DFT results

formula & case & theory & remark & result \\
\hline
the aqueous cleavage of the Hf-N bond of Hf(OH)3-NHHf(OH)3 (a cluster model of the oxidised surface of a nitride of Hf) by acid hydrolysis with H3O⁺ & 3 further explicit waters, etchant at 1 mol/L, hydrolysis & ωB97M-V/C-PCM//B3LYP-D4 & this method missed its lab check; rough, as its top isn't a saddle; the metal has fewer neighbors than in many solids, so may react far more easily than its film; the metal may hold too few waters; ωB97M-V's barriers on metals are below measured ones; forms with a further bridge, which can be much lower, were left out & Gibbs free energy barrier at 25 °C (largest rise from the reactants or any preceding minimum) 64.6 kJ mol⁻¹; log10 of the Eyring rate constant per bond (s⁻¹) at 25 °C and 1 M etchant 1.5 \\
the aqueous cleavage of the Si-O bond of Si(OH)3-OAl(OH)2(H2O) (a cluster model of a silicate of Al) by water (helped by H3PO4) & 3 further explicit waters, etchant at 1 mol/L, associative path & PBE0-D3(BJ)/SMD//B3LYP-D4 & this method missed its lab check; the metal has fewer neighbors than in many solids, so may react far more easily than its film; the metal may hold too few waters; forms with a further bridge, which can be much lower, were left out & Gibbs free energy barrier at 25 °C (largest rise from the reactants or any preceding minimum) 80.7 kJ mol⁻¹; log10 of the Eyring rate constant per bond (s⁻¹) at 25 °C and 1 M etchant -1.4 \\
the aqueous cleavage of the Si-O bond of Si(NH2)2(OH)-OSiH3 (a cluster model of silicon oxynitride) by H3PO4 & 3 further explicit waters, etchant at 1 mol/L, an alternative to the lowest path found, associative path & ωB97M-V/C-PCM//B3LYP-D4 & this method missed its lab check & Gibbs free energy barrier at 25 °C (largest rise from the reactants or any preceding minimum) 73.9 kJ mol⁻¹ \\
aqueous cleavage of the Al-N bond of Al(OH)2(H2O)-NHAl(OH)2(H2O) (a cluster model of AlN) by NH2OH (by its O) & 3 additional explicit H₂O, etchant at 1 mol L⁻¹, path starting with binding of the new group at the metal center & LC-ωPBE-D3(BJ)/SMD//B3LYP-D4 & this method missed its lab check; the metal has fewer neighbors than in many solids, so may react far more easily than its film; the metal may hold too few waters; ωB97M-V's barriers on metals are below measured ones; forms with a further bridge, which can be much lower, were left out & Gibbs free energy barrier at 25 °C (largest rise from the reactants or any preceding minimum) 61.9 kJ mol⁻¹; log10 of the Eyring rate constant per bond (s⁻¹) at 25 °C and 1 M etchant 2.0 \\
the aqueous cleavage of the Si-O bond of Si(NH2)(OH)2-OSiH3 (a cluster model of silicon oxynitride) by F⁻ & 3 further explicit waters, etchant at 1 mol/L, associative path & ωB97M-V/C-PCM//B3LYP-D4 & this method missed its lab check & Gibbs free energy barrier at 25 °C (largest rise from the reactants or any preceding minimum) 58.5 kJ mol⁻¹; log10 of the Eyring rate constant per bond (s⁻¹) at 25 °C and 1 M etchant 2.5 \\
Si-O hydrolysis step in acidic wet etching of low-k OSG (modeled by the Si(CH$_3$)(OH)$_2$-OSiH$_3$ cluster) with aqueous H$_3$O⁺ & microsolvated by 3 extra waters, 1 mol/L etchant, associative route & PBE0-D3(BJ)/SMD//B3LYP-D4 & this method missed its lab check; probably too high, as the hydronium must stay beside the bond & Gibbs free energy barrier at 25 °C (largest rise from the reactants or any preceding minimum) 87.5 kJ mol⁻¹; log10 of the Eyring rate constant per bond (s⁻¹) at 25 °C and 1 M etchant -2.5 \\
silicon–carbon bond scission by the OH⁻ ion in water for SiC or SiCO modeled as the cluster Si(OH)F$_2$-CH$_2$SiH$_3$ & microsolvated by 3 extra waters, 1 mol/L etchant, associative route & PBE0-D3(BJ)/SMD//B3LYP-D4 & this method missed its lab check & Gibbs free energy barrier at 25 °C (largest rise from the reactants or any preceding minimum) 120.6 kJ mol⁻¹; log10 of the Eyring rate constant per bond (s⁻¹) at 25 °C and 1 M etchant -8.3 \\
cleavage of the Si–C bond in Si(CH$_3$)$_3$-CH$_3$, a molecular model of low-k organosilicate glass, by aqueous HF & 3 extra explicit H2O, [etchant] = 1 M, direct route, no adduct & r2SCAN-D4/SMD//B3LYP-D4 & this method missed its lab check & Gibbs free energy barrier at 25 °C (largest rise from the reactants or any preceding minimum) 150.5 kJ mol⁻¹; log10 of the Eyring rate constant per bond (s⁻¹) at 25 °C and 1 M etchant -13.6 \\